DFT results

Task: estimate the PBE result for a (001)-oriented surface of manganese disulphide (Pa3̄, No. 205) (thickness t = 5.5 Å).
Answer: E_surf 0.6 J m⁻²

Task: estimate the optB88-vdW result for a (010)-oriented surface of orthorhombic platinum monosilicide (thickness t = 5.4 Å) (remark: doubtful: it includes the strain energy of another functional's geometry).
Answer: E_surf 1.6 J m⁻²

Q: What does LDA give for a freestanding sheet of ordered InSe₀.₅S₀.₅ (R3m, No. 160) (3-layer) (remark: doubtful)?
A: The conduction band minimum below the vacuum level is 5.4 eV.

Q: What does r2SCAN+D4 give for the neutral point defect Br_Cl (site 1 of 3) in Na₆Cl₅Br (C2/m, No. 12) (36-atom cell, μ_i = μ_i(pure element)) (remark: doubtful: it includes the strain energy of another functional's geometry)?
A: The E_f is 0.4 eV.

Task: estimate the r2SCAN result for a (100)-oriented surface of Mo₃Nb₂ (C2/m, No. 12) (thickness t = 6.5 Å).
Answer: E_surf 3.2 J m⁻²

Task: estimate the HSE06@PBE result for the (010) surface of In2AlP3 (Cc) (6.1 Å film).
Answer: calculated energy gap 1.2 eV

Q: What does PBE give for Ru9Hg3B2C (P-3m1)?
A: The ΔH_f is 0.4 eV atom⁻¹.

Task: estimate the PBE0@PBE result for a freestanding sheet of Ga₇AlTe₄Se₄ (remark: doubtful).
Answer: conduction band minimum below the vacuum level 3.1 eV